Simulation summary

r2SCAN run on amorphous InGaZnO4, O atom (bonded to 3 In and 1 Zn; 3.62 Å from the defect) at interstitial H (charge +1; as a hydroxyl; nearest metals Ga at 2.3 Å, In at 2.7 Å, In at 2.8 Å, Ga at 2.8 Å and In at 3.0 Å) (remark: not checked against measurements; a learned potential made the glass; without the cell's charged background, about 0.2 eV higher per unit of positive charge; with the core hole its sign may differ) finished: ΔEB(O 1s, initial state) with respect to the pristine-film O average = 0.19 eV, initial-state contribution to the O 1s binding energy shift, referenced to the same atom with no defect present = 0.08 eV
r2SCAN run on amorphous multicomponent oxide with In, Ga and Zn cations in a mole ratio of 3:1:2, O atom (bonded to 3 In and 1 Zn; 3.41 Å from the defect) at interstitial H (charge +1; as a hydroxyl; nearest metals In at 2.6 Å, In at 2.6 Å, In at 2.7 Å, In at 3.1 Å and In at 3.3 Å) (remark: not checked against measurements; a learned potential made the glass; without the cell's charged background, about 0.2 eV higher per unit of positive charge; with the core hole its sign may differ) finished: ΔEB(O 1s, initial state) with respect to the pristine-film O average = 0.06 eV, initial-state contribution to the O 1s binding energy shift, referenced to the same atom with no defect present = -0.03 eV
r2SCAN run on amorphous In-Zn oxide (In:Zn = 1:1), O atom (bonded to 2 In and 1 Zn; 3.76 Å from the defect) at an O vacancy holding two H (charge +2; as one H on metal and a hydroxyl; the missing O was bonded to 4 In; nearest metals In at 1.9 Å, In at 2.2 Å, In at 2.3 Å, In at 2.3 Å and Zn at 3.5 Å) (remark: not checked against measurements; a learned potential made the glass; without the cell's charged background, about 0.2 eV higher per unit of positive charge; with the core hole its sign may differ) finished: ΔEB(O 1s, initial state) with respect to the pristine-film O average = 0.08 eV, initial-state contribution to the O 1s binding energy shift, referenced to the same atom with no defect present = 0.03 eV
r2SCAN run on amorphous multicomponent oxide with In, Ga and Zn cations in a mole ratio of 2:1:3, O atom (bonded to 3 In and 1 Zn; 3.12 Å from the defect) at an O vacancy holding one H (charge -1; as H on metal; the missing O was bonded to 1 In and 2 Zn; nearest metals Zn at 1.9 Å, Zn at 2.2 Å, In at 2.4 Å, In at 2.8 Å and Zn at 3.1 Å) (remark: not checked against measurements; a learned potential made the glass; it may ionize in a larger cell; metals trap two of the electrons, and in HSE06 such forms are almost never as stable as charge +1; without the cell's charged background, about 0.2 eV higher per unit of positive charge; with the core hole its sign may differ) finished: ΔEB(O 1s, initial state) with respect to the pristine-film O average = 0.21 eV, initial-state contribution to the O 1s binding energy shift, referenced to the same atom with no defect present = 0.32 eV
r2SCAN run on amorphous multicomponent oxide with In, Ga and Zn cations in a mole ratio of 5:1:3, O atom (neighbours Zn at 1.84 Å (which has 4 O), In at 2.07 Å (5 O), In at 2.12 Å (5 O); 3.06 Å from the defect) at an O vacancy holding one H (charge +1; as H on metal; the missing O was bonded to 3 In and 1 Zn; nearest metals In at 1.9 Å, In at 2.5 Å, In at 2.5 Å, Zn at 2.6 Å and In at 3.3 Å) (remark: not checked against measurements; a learned potential made the glass; includes a lasting rearrangement of the glass; without the cell's charged background, about 0.2 eV higher per unit of positive charge; with the core hole its sign may differ) finished: ΔEB(O 1s, initial state) with respect to the pristine-film O average = -0.74 eV, initial-state contribution to the O 1s binding energy shift, referenced to the same atom with no defect present = -0.60 eV
r2SCAN run on amorphous multicomponent oxide with In, Ga and Zn cations in a mole ratio of 3:1:1, O atom (bonded to 4 In; 3.34 Å from the defect) at interstitial H (charge -1; as a hydroxyl; nearest metals In at 2.7 Å, In at 2.7 Å, In at 2.9 Å, In at 3.0 Å and Ga at 3.0 Å) (remark: not checked against measurements; a learned potential made the glass; metals trap two of the electrons, and in HSE06 such forms are almost never as stable as charge +1; without the cell's charged background, about 0.2 eV higher per unit of positive charge; with the core hole its sign may differ) finished: ΔEB(O 1s, initial state) with respect to the pristine-film O average = -0.01 eV, initial-state contribution to the O 1s binding energy shift, referenced to the same atom with no defect present = 0.04 eV
r2SCAN run on amorphous multicomponent oxide with In, Ga and Zn cations in a mole ratio of 1:1:4, O atom (bonded to 1 In, 1 Ga and 1 Zn; 3.23 Å from the defect) at an O vacancy holding one H (charge +1; as H on metal; the missing O was bonded to 2 Ga and 1 Zn; nearest metals Zn at 1.9 Å, Ga at 1.9 Å, Ga at 1.9 Å, Ga at 3.2 Å and Ga at 3.4 Å) (remark: not checked against measurements; a learned potential made the glass; without the cell's charged background, about 0.2 eV higher per unit of positive charge; with the core hole its sign may differ) finished: ΔEB(O 1s, initial state) with respect to the pristine-film O average = -0.25 eV, initial-state contribution to the O 1s binding energy shift, referenced to the same atom with no defect present = 0.05 eV
r2SCAN run on amorphous In-Zn mixed oxide with a molar In-to-Zn ratio of 5:1, O atom (bonded to 3 In; 2.86 Å from the defect) at an O vacancy holding two H (charge 0; as two H on metals; the missing O was bonded to 3 In; nearest metals In at 2.0 Å, In at 2.1 Å, In at 2.3 Å, In at 2.8 Å and In at 3.3 Å) (remark: not checked against measurements; a learned potential made the glass; with the core hole its sign may differ) finished: ΔEB(O 1s, initial state) with respect to the pristine-film O average = 0.03 eV, initial-state contribution to the O 1s binding energy shift, referenced to the same atom with no defect present = 0.09 eV
r2SCAN run on amorphous multicomponent oxide with In, Ga and Zn cations in a mole ratio of 2:1:1, O atom (bonded to 2 In and 2 Zn; 2.89 Å from the defect) at interstitial H (charge -1; as a hydroxyl; nearest metals Zn at 2.4 Å, Zn at 2.5 Å, In at 2.6 Å, In at 2.8 Å and In at 3.0 Å) (remark: not checked against measurements; a learned potential made the glass; metals trap two of the electrons, and in HSE06 such forms are almost never as stable as charge +1; without the cell's charged background, about 0.2 eV higher per unit of positive charge; with the core hole its sign may differ) finished: ΔEB(O 1s, initial state) with respect to the pristine-film O average = -0.10 eV, initial-state contribution to the O 1s binding energy shift, referenced to the same atom with no defect present = -0.22 eV
r2SCAN run on amorphous multicomponent oxide with In, Ga and Zn cations in a mole ratio of 1:3:2, O atom (bonded to 2 In and 1 Ga; to 3 In and 1 Ga without the defect; 3.34 Å from the defect) at interstitial H (charge -1; as a hydroxyl; nearest metals Zn at 2.4 Å, In at 2.7 Å, In at 2.8 Å, Ga at 2.8 Å and Ga at 3.0 Å) (remark: not checked against measurements; a learned potential made the glass; it may ionize in a larger cell; metals trap two of the electrons, and in HSE06 such forms are almost never as stable as charge +1; without the cell's charged background, about 0.2 eV higher per unit of positive charge; with the core hole its sign may differ) finished: ΔEB(O 1s, initial state) with respect to the pristine-film O average = -0.32 eV, initial-state contribution to the O 1s binding energy shift, referenced to the same atom with no defect present = -0.36 eV
r2SCAN run on amorphous Ga-Zn mixed oxide with a molar Ga-to-Zn ratio of 1:5, O atom (bonded to 4 Zn; 3.23 Å from the defect) at an O vacancy (charge +2; the missing O was bonded to 1 Ga and 3 Zn; nearest metals Zn at 2.3 Å, Zn at 2.4 Å, Ga at 2.7 Å, Zn at 2.7 Å and Zn at 3.2 Å) (remark: not checked against measurements; a learned potential made the glass; without the cell's charged background, about 0.2 eV higher per unit of positive charge; with the core hole its sign may differ) finished: ΔEB(O 1s, initial state) with respect to the pristine-film O average = -0.04 eV, initial-state contribution to the O 1s binding energy shift, referenced to the same atom with no defect present = 0.16 eV
r2SCAN run on amorphous In-Ga-Zn oxide (In:Ga:Zn = 10:1:1), O atom (bonded to 3 In and 1 Zn; 2.45 Å from the defect) at an O vacancy (charge +2; the missing O was bonded to 3 In and 1 Zn; nearest metals Zn at 2.3 Å, In at 2.3 Å, In at 2.4 Å, In at 2.7 Å and Zn at 3.1 Å) (remark: not checked against measurements; a learned potential made the glass; without the cell's charged background, about 0.2 eV higher per unit of positive charge; with the core hole its sign may differ) finished: ΔEB(O 1s, initial state) with respect to the pristine-film O average = 0.93 eV, initial-state contribution to the O 1s binding energy shift, referenced to the same atom with no defect present = 0.57 eV
r2SCAN run on amorphous multicomponent oxide with In, Ga and Zn cations in a mole ratio of 2:2:1, O atom (bonded to 2 In and 1 Ga; 3.20 Å from the defect) at interstitial H (charge -1; as H on metal; nearest metals Ga at 1.6 Å, In at 2.5 Å, Zn at 3.3 Å, Zn at 3.3 Å and In at 3.3 Å) (remark: not checked against measurements; a learned potential made the glass; usually not the lowest form at this charge; without the cell's charged background, about 0.2 eV higher per unit of positive charge; with the core hole its sign may differ) finished: ΔEB(O 1s, initial state) with respect to the pristine-film O average = 0.26 eV, initial-state contribution to the O 1s binding energy shift, referenced to the same atom with no defect present = 0.00 eV
r2SCAN run on amorphous multicomponent oxide with In, Ga and Zn cations in a mole ratio of 4:2:3, O atom (bonded to 1 In, 1 Ga and 1 Zn; 3.73 Å from the defect) at an O vacancy (charge 0; the missing O was bonded to 2 In and 2 Zn; nearest metals In at 2.1 Å, Zn at 2.1 Å, Zn at 2.6 Å, In at 3.2 Å and In at 3.5 Å) (remark: not checked against measurements; a learned potential made the glass; it may ionize in a larger cell; includes a lasting rearrangement of the glass; with the core hole its sign may differ) finished: ΔEB(O 1s, initial state) with respect to the pristine-film O average = -0.09 eV, initial-state contribution to the O 1s binding energy shift, referenced to the same atom with no defect present = 0.40 eV
r2SCAN run on amorphous multicomponent oxide with In, Ga and Zn cations in a mole ratio of 1:1:2, O atom (bonded to 1 In and 3 Zn; 3.31 Å from the defect) at an O vacancy holding one H (charge -1; as H on metal; the missing O was bonded to 1 In, 1 Ga and 2 Zn; nearest metals Zn at 2.1 Å, In at 2.3 Å, Zn at 2.3 Å, Ga at 2.5 Å and Ga at 3.4 Å) (remark: not checked against measurements; a learned potential made the glass; metals trap two of the electrons, and in HSE06 such forms are almost never as stable as charge +1; includes a lasting rearrangement of the glass; without the cell's charged background, about 0.2 eV higher per unit of positive charge; with the core hole its sign may differ) finished: ΔEB(O 1s, initial state) with respect to the pristine-film O average = -0.05 eV, initial-state contribution to the O 1s binding energy shift, referenced to the same atom with no defect present = 0.39 eV
r2SCAN run on amorphous In-Ga mixed oxide with a molar In-to-Ga ratio of 3:1, O atom (bonded to 3 Ga; 3.65 Å from the defect) at an O vacancy holding two H (charge 0; as two H on metals; the missing O was bonded to 2 In and 2 Ga; nearest metals Ga at 2.1 Å, In at 2.1 Å, Ga at 2.2 Å, In at 2.5 Å and Ga at 3.3 Å) (remark: not checked against measurements; a learned potential made the glass; with the core hole its sign may differ) finished: ΔEB(O 1s, initial state) with respect to the pristine-film O average = 0.79 eV, initial-state contribution to the O 1s binding energy shift, referenced to the same atom with no defect present = 0.01 eV
r2SCAN run on amorphous In-Zn oxide (In:Zn = 1:2), O atom (bonded to 1 In and 3 Zn; 2.93 Å from the defect) at interstitial H (charge -1; as a hydroxyl; nearest metals Zn at 2.4 Å, Zn at 2.5 Å, In at 2.6 Å, In at 2.6 Å and In at 2.8 Å) (remark: not checked against measurements; a learned potential made the glass; it may ionize in a larger cell; metals trap two of the electrons, and in HSE06 such forms are almost never as stable as charge +1; includes a lasting rearrangement of the glass; without the cell's charged background, about 0.2 eV higher per unit of positive charge; with the core hole its sign may differ) finished: ΔEB(O 1s, initial state) with respect to the pristine-film O average = 0.11 eV, initial-state contribution to the O 1s binding energy shift, referenced to the same atom with no defect present = 0.07 eV
r2SCAN run on amorphous Ga-Zn mixed oxide with a molar Ga-to-Zn ratio of 5:1, O atom (bonded to 3 Ga; 2.86 Å from the defect) at interstitial H (charge -1; as a hydroxyl; nearest metals Ga at 2.3 Å, Zn at 2.8 Å, Ga at 3.0 Å, Ga at 3.1 Å and Ga at 3.1 Å) (remark: not checked against measurements; a learned potential made the glass; metals trap two of the electrons, and in HSE06 such forms are almost never as stable as charge +1; without the cell's charged background, about 0.2 eV higher per unit of positive charge; with the core hole its sign may differ) finished: ΔEB(O 1s, initial state) with respect to the pristine-film O average = -0.43 eV, initial-state contribution to the O 1s binding energy shift, referenced to the same atom with no defect present = -0.21 eV
r2SCAN run on amorphous Ga-Zn oxide (Ga:Zn = 1:2), O atom (bonded to 1 Ga and 2 Zn; to 2 Ga and 2 Zn without the defect; 3.02 Å from the defect) at an O vacancy holding two H (charge 0; as two H on metals; the missing O was bonded to 2 Ga and 1 Zn; nearest metals Ga at 1.8 Å, Zn at 2.0 Å, Zn at 2.5 Å, Zn at 2.6 Å and Zn at 3.5 Å) (remark: not checked against measurements; a learned potential made the glass; includes a lasting rearrangement of the glass; with the core hole its sign may differ) finished: ΔEB(O 1s, initial state) with respect to the pristine-film O average = -0.09 eV, initial-state contribution to the O 1s binding energy shift, referenced to the same atom with no defect present = -0.35 eV
r2SCAN run on amorphous In-Ga mixed oxide with a molar In-to-Ga ratio of 1:5, O atom (bonded to 2 In and 1 Ga; 2.92 Å from the defect) at an O vacancy (charge 0; the missing O was bonded to 2 In and 2 Ga; nearest metals In at 2.0 Å, In at 2.0 Å, Ga at 2.1 Å, Ga at 2.5 Å and Ga at 3.1 Å) (remark: not checked against measurements; a learned potential made the glass; with the core hole its sign may differ) finished: ΔEB(O 1s, initial state) with respect to the pristine-film O average = -0.41 eV, initial-state contribution to the O 1s binding energy shift, referenced to the same atom with no defect present = 0.23 eV
r2SCAN run on amorphous In-Ga mixed oxide with a molar In-to-Ga ratio of 2:1, O atom (bonded to 2 In and 1 Ga; 3.21 Å from the defect) at an O vacancy (charge 0; the missing O was bonded to 2 In and 1 Ga; nearest metals In at 1.5 Å, In at 1.8 Å, Ga at 1.9 Å, Ga at 3.5 Å and In at 3.6 Å) (remark: not checked against measurements; a learned potential made the glass; with the core hole its sign may differ) finished: ΔEB(O 1s, initial state) with respect to the pristine-film O average = -0.48 eV, initial-state contribution to the O 1s binding energy shift, referenced to the same atom with no defect present = -0.12 eV
r2SCAN run on amorphous Ga-Zn oxide (Ga:Zn = 2:1), O atom (bonded to 2 Ga; 1.45 Å from the defect) at interstitial H (charge +1; as a hydroxyl; nearest metals Ga at 2.2 Å, Ga at 2.3 Å, Ga at 2.6 Å, Ga at 2.8 Å and Ga at 3.4 Å) (remark: not checked against measurements; a learned potential made the glass; without the cell's charged background, about 0.2 eV higher per unit of positive charge; with the core hole its sign may differ) finished: ΔEB(O 1s, initial state) with respect to the pristine-film O average = -0.22 eV, initial-state contribution to the O 1s binding energy shift, referenced to the same atom with no defect present = 0.04 eV
r2SCAN run on amorphous In-Ga mixed oxide with a molar In-to-Ga ratio of 1:1, O atom (bonded to 1 In and 2 Ga; 3.09 Å from the defect) at an O vacancy holding one H (charge +1; as H on metal; the missing O was bonded to 1 In and 2 Ga; nearest metals Ga at 1.8 Å, In at 2.0 Å, Ga at 2.7 Å, Ga at 3.0 Å and In at 3.2 Å) (remark: not checked against measurements; a learned potential made the glass; without the cell's charged background, about 0.2 eV higher per unit of positive charge; with the core hole its sign may differ) finished: ΔEB(O 1s, initial state) with respect to the pristine-film O average = -0.62 eV, initial-state contribution to the O 1s binding energy shift, referenced to the same atom with no defect present = -0.12 eV
r2SCAN run on amorphous Ga2O3, O atom (bonded to 3 Ga; 2.43 Å from the defect) at interstitial H (charge -1; as H on metal; nearest metals Ga at 1.7 Å, Ga at 1.8 Å, Ga at 2.6 Å, Ga at 3.2 Å and Ga at 3.4 Å) (remark: not checked against measurements; a learned potential made the glass; usually not the lowest form at this charge; without the cell's charged background, about 0.2 eV higher per unit of positive charge; with the core hole its sign may differ) finished: ΔEB(O 1s, initial state) with respect to the pristine-film O average = -0.36 eV, initial-state contribution to the O 1s binding energy shift, referenced to the same atom with no defect present = -0.33 eV
r2SCAN run on amorphous multicomponent oxide with In, Ga and Zn cations in a mole ratio of 5:1:6, O atom (bonded to 1 In and 3 Zn; 3.33 Å from the defect) at an O vacancy (charge 0; the missing O was bonded to 2 In, 1 Ga and 1 Zn; nearest metals Ga at 1.6 Å, In at 1.8 Å, Zn at 2.3 Å, In at 2.7 Å and In at 3.5 Å) (remark: not checked against measurements; a learned potential made the glass; with the core hole its sign may differ) finished: ΔEB(O 1s, initial state) with respect to the pristine-film O average = -0.16 eV, initial-state contribution to the O 1s binding energy shift, referenced to the same atom with no defect present = 0.20 eV
r2SCAN run on amorphous multicomponent oxide with In, Ga and Zn cations in a mole ratio of 3:2:1, O atom (neighbours In at 2.09 Å (which has 5 O), In at 2.17 Å (6 O), In at 2.28 Å (6 O), In at 2.42 Å (6 O)), undefected host, quenched structure no. 1 (remark: not checked against measurements; a learned potential made the glass) finished: ΔEB(O 1s, initial state) with respect to the pristine-film O average = -0.32 eV
r2SCAN run on amorphous multicomponent oxide with In, Ga and Zn cations in a mole ratio of 1:2:1, O atom (bonded to 2 Ga and 1 Zn; 2.56 Å from the defect) at interstitial H (charge -1; as H on metal; nearest metals In at 1.8 Å, Ga at 2.2 Å, Ga at 2.7 Å, Zn at 3.1 Å and In at 3.1 Å) (remark: not checked against measurements; a learned potential made the glass; usually not the lowest form at this charge; without the cell's charged background, about 0.2 eV higher per unit of positive charge; with the core hole its sign may differ) finished: ΔEB(O 1s, initial state) with respect to the pristine-film O average = 0.09 eV, initial-state contribution to the O 1s binding energy shift, referenced to the same atom with no defect present = 0.02 eV
r2SCAN run on amorphous multicomponent oxide with In, Ga and Zn cations in a mole ratio of 2:1:2, O atom (bonded to 2 In and 2 Ga; 3.69 Å from the defect) at an O vacancy (charge 0; the missing O was bonded to 1 In, 1 Ga and 1 Zn; nearest metals Zn at 1.7 Å, In at 1.8 Å, Ga at 2.4 Å, Zn at 2.9 Å and In at 3.2 Å) (remark: not checked against measurements; a learned potential made the glass; with the core hole its sign may differ) finished: ΔEB(O 1s, initial state) with respect to the pristine-film O average = -0.06 eV, initial-state contribution to the O 1s binding energy shift, referenced to the same atom with no defect present = 0.19 eV
r2SCAN run on amorphous Ga-Zn mixed oxide with a molar Ga-to-Zn ratio of 1:1, O atom (bonded to 2 Ga and 2 Zn; 3.28 Å from the defect) at interstitial H (charge -1; as a hydroxyl; nearest metals Ga at 2.4 Å, Ga at 2.5 Å, Zn at 2.5 Å, Ga at 2.7 Å and Ga at 2.9 Å) (remark: not checked against measurements; a learned potential made the glass; metals trap two of the electrons, and in HSE06 such forms are almost never as stable as charge +1; includes a lasting rearrangement of the glass; without the cell's charged background, about 0.2 eV higher per unit of positive charge; with the core hole its sign may differ) finished: ΔEB(O 1s, initial state) with respect to the pristine-film O average = -0.28 eV, initial-state contribution to the O 1s binding energy shift, referenced to the same atom with no defect present = 0.00 eV
r2SCAN run on amorphous In-Zn mixed oxide with a molar In-to-Zn ratio of 1:5, O atom (bonded to 1 In and 3 Zn; 3.89 Å from the defect) at interstitial H (charge -1; as a hydroxyl; nearest metals Zn at 2.4 Å, Zn at 2.4 Å, Zn at 2.6 Å, Zn at 2.8 Å and Zn at 2.9 Å) (remark: not checked against measurements; a learned potential made the glass; it may ionize in a larger cell; metals trap two of the electrons, and in HSE06 such forms are almost never as stable as charge +1; includes a lasting rearrangement of the glass; without the cell's charged background, about 0.2 eV higher per unit of positive charge; with the core hole its sign may differ) finished: ΔEB(O 1s, initial state) with respect to the pristine-film O average = -0.18 eV, initial-state contribution to the O 1s binding energy shift, referenced to the same atom with no defect present = -0.07 eV
r2SCAN run on amorphous multicomponent oxide with In, Ga and Zn cations in a mole ratio of 4:1:1, O atom (bonded to 4 In; 2.90 Å from the defect) at an O vacancy holding two H (charge +2; as one H on metal and a hydroxyl; the missing O was bonded to 3 In and 1 Zn; nearest metals Zn at 1.9 Å, In at 2.1 Å, In at 2.2 Å, In at 2.4 Å and In at 3.6 Å) (remark: not checked against measurements; a learned potential made the glass; without the cell's charged background, about 0.2 eV higher per unit of positive charge; with the core hole its sign may differ) finished: ΔEB(O 1s, initial state) with respect to the pristine-film O average = 0.50 eV, initial-state contribution to the O 1s binding energy shift, referenced to the same atom with no defect present = 0.14 eV